{"formula": "Rb2Li2SiO4", "sg": "P-1", "case": "Ce on Li's site", "xc": "DD-RSH-CAM", "(+3/+2) triple donor level above the valence band [eV]": 1.45, "(+3/+2) triple donor level below the conduction band [eV]": 6.78, "(+2/+1) double donor level above the valence band [eV]": 5.82, "(+2/+1) double donor level below the conduction band [eV]": 2.42, "(+1/0) donor level above the valence band [eV]": 6.72, "(+1/0) donor level below the conduction band [eV]": 1.51}
{"formula": "Sc2CF2", "sg": "P-3m1", "case": "F vacancy", "xc": "r2SCAN+rVV10 with HSE06 band edges", "(+1/0) donor level above the valence band [eV]": 1.83, "(+1/0) donor level below the conduction band [eV]": 0.02}
{"formula": "Cd2OSe", "sg": "I-42d", "case": "Ce substitutional on Cd", "xc": "r2SCAN with HSE06 band edges", "remark": "further charges may be stable", "(+2/+1) double donor level above the valence band [eV]": 0.42, "(+2/+1) double donor level below the conduction band [eV]": 0.42}
{"formula": "wurtzite gallium(III) antimonide", "case": "Si substitutional on Ga", "xc": "hybrid DFT (HSE06)", "(+1/0) donor level above the valence band [eV]": 0.74, "(+1/0) donor level below the conduction band [eV]": 0.00}
{"formula": "In3Sc2Se6Y", "sg": "C2/m", "case": "Mg substitutional on Y", "xc": "hybrid DFT (HSE06)", "(0/−1) acceptor level above the valence band [eV]": 0.00, "(0/−1) acceptor level below the conduction band [eV]": 0.73}
{"formula": "ordered Hf0.5Ti0.5O2", "sg": "P2/c", "case": "missing O atom, at (x, y, z) = (0.24, 0.08, 0.59), Wyckoff 4g", "xc": "DD-RSH-CAM", "remark": "further charges may be stable", "(+2/+1) double donor level above the valence band [eV]": 3.80, "(+2/+1) double donor level below the conduction band [eV]": 1.99, "(+1/0) donor level above the valence band [eV]": 5.26, "(+1/0) donor level below the conduction band [eV]": 0.53}
{"formula": "BiScTe3", "sg": "R3m", "case": "missing Bi atom", "xc": "hybrid DFT (HSE06)", "(0/−1) acceptor level above the valence band [eV]": 0.00, "(0/−1) acceptor level below the conduction band [eV]": 1.29, "(−1/−2) double acceptor level above the valence band [eV]": 0.03, "(−1/−2) double acceptor level below the conduction band [eV]": 1.26, "(−2/−3) triple acceptor level above the valence band [eV]": 0.07, "(−2/−3) triple acceptor level below the conduction band [eV]": 1.22}
{"formula": "theta-aluminium oxide", "case": "defect pair of a N substitutional on O and a Ga substitutional on Al", "xc": "DFT (r2SCAN)", "(+3/+1) transition level above the valence band [eV]": -0.89, "(+1/0) donor level above the valence band [eV]": 0.28, "(0/−1) acceptor level above the valence band [eV]": 1.86}
{"formula": "B2CaGeO6", "sg": "R-3", "case": "missing O atom", "xc": "r2SCAN with HSE06 band edges", "(+2/0) transition level above the valence band [eV]": 3.66, "(+2/0) transition level below the conduction band [eV]": 3.04, "(0/−1) acceptor level above the valence band [eV]": 5.83, "(0/−1) acceptor level below the conduction band [eV]": 0.87, "(−1/−2) double acceptor level above the valence band [eV]": 5.95, "(−1/−2) double acceptor level below the conduction band [eV]": 0.76}
{"formula": "4H-SiC", "sg": "P63mc", "case": "Sr on Si's site, site 2a at 0 0 0", "xc": "hybrid DFT (HSE06)", "(+2/+1) double donor level above the valence band [eV]": 0.35, "(+2/+1) double donor level below the conduction band [eV]": 2.79, "(+1/0) donor level above the valence band [eV]": 0.81, "(+1/0) donor level below the conduction band [eV]": 2.33, "(0/−1) acceptor level above the valence band [eV]": 1.20, "(0/−1) acceptor level below the conduction band [eV]": 1.95}
{"formula": "α-lanthanum metaborate", "case": "missing O atom, on the 8f position with (x, y, z) = (0.11, 0.11, 0.72)", "xc": "DD-RSH-CAM", "remark": "further charges may be stable", "(+2/0) transition level above the valence band [eV]": 5.50, "(+2/0) transition level below the conduction band [eV]": 4.13}
{"formula": "NaO4RhZr", "sg": "Imma", "case": "Er substitutional on Na", "xc": "hybrid DFT (HSE06)", "remark": "4f levels left out", "(+2/0) transition level above the valence band [eV]": 1.58, "(+2/0) transition level below the conduction band [eV]": 1.50, "(0/−1) acceptor level above the valence band [eV]": 2.00, "(0/−1) acceptor level below the conduction band [eV]": 1.08}
{"formula": "Cu2Se3Si", "sg": "Cc", "case": "Al substitutional on Si", "xc": "r2SCAN with HSE06 band edges", "(0/−1) acceptor level above the valence band [eV]": 0.05, "(0/−1) acceptor level below the conduction band [eV]": 1.35}
{"formula": "As2S2Se", "sg": "P2_1/c", "case": "interstitial H", "xc": "DD-RSH-CAM", "(+1/−1) transition level above the valence band [eV]": 1.49, "(+1/−1) transition level below the conduction band [eV]": 0.46}
{"formula": "Cd4OS3", "sg": "Pmn2_1", "case": "N substitutional on O", "xc": "hybrid DFT (HSE06)", "(0/−1) acceptor level above the valence band [eV]": 0.89, "(0/−1) acceptor level below the conduction band [eV]": 0.87}
{"formula": "AgBi2InS5", "sg": "Cmc2_1", "case": "Pb substitutional on Bi, at (0, 0.35, 0.28), Wyckoff 4a", "xc": "r2SCAN with HSE06 band edges", "remark": "further charges may be stable", "(+1/−1) transition level above the valence band [eV]": 0.02, "(+1/−1) transition level below the conduction band [eV]": 1.84}